{"formula": "Pb2CdGeTe4", "sg": "R-3m", "xc": "G0W0 with spin-orbit coupling", "computed band-gap energy [eV]": 0.49}